When a (110) surface slab of aluminum antimonide (roughly 8 Å in thickness, outermost Sb sites occupied by As) is calculated with DFT-PBEsol, the mean NN distance is 2.607 Å, the thickness between the outermost atoms is 6.590 Å and the distance from a substituted site to the nearest host atom in the film is 2.512 Å.